{"compound": "La2GeTe", "space_group": "R-3m", "method": "HSE06", "theoretical band gap [eV]": 0.00}
{"compound": "AlTiSiO5", "space_group": "Pnma", "method": "r2SCAN+U", "volume [Å³ per atom]": 11.5}
{"compound": "KWO3", "space_group": "Pm-3m", "method": "r2SCAN+rVV10", "shear modulus [GPa]": 140, "Young's modulus [GPa]": 348}
{"compound": "ZnInON", "space_group": "P3m1", "system": "(11-20) surface", "method": "r2SCAN", "surface energy [J/m²]": 1.22}
{"compound": "YZrPd6", "space_group": "P4/mmm", "system": "(112)-oriented surface", "method": "r2SCAN", "surface energy [J/m²]": 1.71}
{"compound": "Sc4N3", "space_group": "R-3m", "method": "r2SCAN", "bulk modulus [GPa]": 136}
{"compound": "TlGeTaO5", "space_group": "Pna2_1", "method": "r2SCAN", "Debye mean of the sound speeds [km/s]": 2.78, "highest sound speed in any direction [km/s]": 4.69, "lowest sound speed in any direction [km/s]": 2.06, "acoustic impedance of a polycrystal [MRayl]": 30.4, "least lattice thermal conductivity at 300 K by Cahill's model [W/(m K)]": 0.77}
{"compound": "Te2Se", "space_group": "C2", "method": "HSE06", "theoretical least direct gap [eV]": 0.94}
{"compound": "zirconium mononitride", "space_group": "R-3m", "system": "spin-orbit: if heavy", "method": "anisotropic Eliashberg theory in r2SCAN", "superconducting temperature by anisotropic Eliashberg theory in r2SCAN, with any correction for spin-orbit coupling [K]": 7.1}
{"compound": "NaCaTi2W2Co4GeAs5", "space_group": "Pm", "method": "r2SCAN", "lattice thermal conductivity along a at 300 K by the Boltzmann equation in r2SCAN [W/(m K)]": 10.13, "lattice thermal conductivity along b at 300 K by the Boltzmann equation in r2SCAN [W/(m K)]": 11.01, "lattice thermal conductivity along c at 300 K by the Boltzmann equation in r2SCAN [W/(m K)]": 2.69, "free path beyond which half of the heat is carried at 300 K by the Boltzmann equation in r2SCAN [nm]": 38.5, "mean lattice thermal conductivity with one isotope of each element at 300 K by the Boltzmann equation in r2SCAN [W/(m K)]": 7.88, "share of the heat-carrying phonons' scattering that is by four-phonon collisions at 300 K by the Boltzmann equation in r2SCAN [%]": 3.8}
{"compound": "Cs4ZnBeSn2Te8", "space_group": "Cc", "method": "r2SCAN", "theoretical least direct gap [eV]": 0.75}
{"compound": "ThCoSb", "space_group": "F-43m", "system": "temperature: 900, bands: hse06, carriers: holes, doping: 19", "method": "r2SCAN's bands fitted to HSE06's (with spin-orbit coupling)", "band gap of the bands used, in HSE06 with spin-orbit coupling [eV]": 1.06}
{"compound": "Zr2Be2C3", "space_group": "R-3m", "method": "r2SCAN", "density [g/cm³]": 5.35, "energy above competing phases [meV/atom]": 60, "cohesive energy [eV/atom]": 6.61, "states at Fermi level [per eV per atom]": 0.09}
{"compound": "Zr2Fe", "space_group": "I4/mcm", "system": "no spin", "method": "r2SCAN", "theoretical band gap [eV]": 0.00, "experiment": "Zr2Fe (C16, I4/mcm): band gap = 0 eV (a metal, no gap)"}
{"compound": "Na4GaVO4", "space_group": "R-3m", "method": "r2SCAN+U", "largest atomic moment [μB]": 1.77, "magnetisation [T]": 0.02, "size of the spin polarisation at Fermi level [%]": 26, "lead of parallel spins over the best other order [meV per magnetic atom]": -37}
{"compound": "orthorhombic lanthanum titanium trioxide", "space_group": "Pnma", "method": "r2SCAN+U with independent particles and r2SCAN+U's gap", "spread of the onset of absorption between polarisations [eV]": 0.26, "electronic permittivity by independent particles": 6.12, "absorption coefficient at 589 nm [per μm]": 4.41, "limiting solar efficiency of a film 30 nm thick [%]": 9.5}